r2SCAN run on Ag on Ta's site in amorphous Ta4N, mean over sites (remark: not checked against measurements; a learned potential made the glass; only 2 sites gave a value; sites were chosen for an easy hop of the host's atom) finished: defect-pair binding energy with a neighbouring V_Ta (positive: attractive, negative: repulsive) = 0.09 eV